First-principles data

InLaY$_6$ (P4/mmm)
functional: r²SCAN
enthalpy of formation: -0.11 eV per atom

RbSrFe2Br8 (P1)
functional: r2SCAN+U+rVV10
enthalpy of formation: -1.33 eV per atom

Dy3CuGeSe7 (P63)
functional: r²SCAN
enthalpy of formation: -1.49 eV per atom

YRuPO (P4/nmm)
functional: r²SCAN
enthalpy of formation: -2.24 eV per atom

ErNaS$_2$ (R$\bar{3}$m)
functional: r²SCAN
enthalpy of formation: -2.15 eV per atom

Mg$_3$Pd$_2$Sn (P4/mmm)
functional: r²SCAN
enthalpy of formation: -0.52 eV per atom

Cu$_3$Mg$_2$Zn (R$\bar{3}$m)
functional: r²SCAN
enthalpy of formation: -0.18 eV per atom

S$_8$Ta$_4$Zr (P6$_3$/mmc)
functional: r²SCAN
enthalpy of formation: -1.41 eV per atom

PrNdS2F2 (P4mm)
functional: r²SCAN
enthalpy of formation: -3.36 eV per atom

Ca$_2$N$_6$NpY$_3$ (C2/m)
functional: r²SCAN
enthalpy of formation: -1.70 eV per atom

C$_3$S$_8$ (P$\bar{1}$)
functional: r2SCAN+rVV10
enthalpy of formation: 0.23 eV per atom

AsCr$_2$N (Pmmn)
functional: r²SCAN
enthalpy of formation: -0.45 eV per atom

CuGa$_{17}$Zn$_{11}$ (Cm)
functional: r²SCAN
enthalpy of formation: 0.09 eV per atom

GeMn$_7$N$_2$ (P4/mmm)
functional: r²SCAN
enthalpy of formation: -0.34 eV per atom

Te$_4$Ti$_2$Zr (C2/m)
functional: r2SCAN+rVV10
enthalpy of formation: -0.92 eV per atom

Sn$_4$Sr$_3$ (Cmcm)
functional: r²SCAN
enthalpy of formation: -0.66 eV per atom